Simulation summary

Si2N2O, oxygen recoil atom, sinoite structure, axes c < b < a, bonded to 2 Si, 200-atom cell at 0 K, kicked about 3° off [001], 79° from pointing at a bonded neighbour, on a line that passes 0.2 Å from the O atom 4.8 Å ahead, one trajectory after a recoil of 17.2 eV by r2SCAN meta-GGA (remark: not checked against measurements) → excess energy of the relaxed damaged cell over the undamaged cell 8.60 eV
InP [F-43m], recoiling P atom, bonded to 4 In, 144-atom cell at 0 K, kicked along [-0.2 -1 -0.57], 29° from pointing at a bonded neighbour, on a line that passes 1.2 Å from the In atom 2.2 Å ahead, one trajectory after a recoil of 14.3 eV by HSE06 on r2SCAN geometries (remark: not checked against measurements) → excess energy of the relaxed damaged cell over the undamaged cell 5.45 eV